First-principles data

- barium lanthanum tantalum nitride BaLa2Ta2N6 (I4/mmm, #139): r²SCAN number of electrons in occupied 5d states per Ta atom 2.7, occupied Ta 5d band center relative to the Fermi level -3.80 eV, number of electrons in occupied 2p states per N atom 4.1, occupied N 2p band center relative to the Fermi level -2.84 eV
- CsScTe3O8 (P-1): r²SCAN number of electrons in occupied 5p states per Te atom 1.9, barycentre of the filled part of the Te 5p band referenced to the valence band edge Ev -3.96 eV, number of electrons in occupied 2p states per O atom 5.0, barycentre of the filled part of the O 2p band referenced to the valence band edge Ev -2.28 eV
- Sr-Au-Al compound SrAu3Al3 (P21/m, #11): r²SCAN number of electrons in occupied 5d states per Au atom 9.6, occupied Au 5d band center relative to the Fermi level -5.34 eV, number of electrons in occupied 3p states per Al atom 2.4, occupied Al 3p band center relative to the Fermi level -3.66 eV
- GaC4N2H4I3 (P-1): r²SCAN+rVV10 number of electrons in occupied 2p states per N atom 3.2, barycentre of the filled part of the N 2p band referenced to the valence band edge Ev -4.55 eV, number of electrons in occupied 1s states per H atom 0.6, barycentre of the filled part of the H 1s band referenced to the valence band edge Ev -6.18 eV, number of electrons in occupied 5p states per I atom 5.3, barycentre of the filled part of the I 5p band referenced to the valence band edge Ev -1.05 eV
- Y-Rh-Ir-Cu compound Y4Rh2IrCu (P4/mmm, #123): r²SCAN number of electrons in occupied 4d states per Y atom 2.1, occupied Y 4d band center relative to the Fermi level -2.51 eV, number of electrons in occupied 4d states per Rh atom 8.4, occupied Rh 4d band center relative to the Fermi level -2.37 eV, number of electrons in occupied 5d states per Ir atom 8.1, occupied Ir 5d band center relative to the Fermi level -2.66 eV
- CuInZrSeS2 (Cmcm, #63): r²SCAN number of electrons in occupied 3d states per Cu atom 9.6, barycentre of the filled part of the Cu 3d band referenced to the valence band edge Ev -2.64 eV, number of electrons in occupied 5s states per In atom 1.8, barycentre of the filled part of the In 5s band referenced to the valence band edge Ev -3.34 eV, number of electrons in occupied 5p states per In atom 0.9, number of electrons in occupied 4d states per Zr atom 2.7
- Ti-Zn-In compound Ti6ZnIn (Pm-3, #200): r²SCAN number of electrons in occupied 3d states per Ti atom 3.0, occupied Ti 3d band center relative to the Fermi level -1.19 eV, number of electrons in occupied 3d states per Zn atom 9.9, occupied Zn 3d band center relative to the Fermi level -7.04 eV, number of electrons in occupied 5s states per In atom 1.2, occupied In 5s band center relative to the Fermi level -6.59 eV
- WRhPdPt (P4mm): r²SCAN number of electrons in occupied 5d states per W atom 4.8, occupied W 5d band center relative to the Fermi level -3.43 eV, number of electrons in occupied 4d states per Rh atom 8.2, occupied Rh 4d band center relative to the Fermi level -3.01 eV, number of electrons in occupied 4d states per Pd atom 9.3, occupied Pd 4d band center relative to the Fermi level -2.64 eV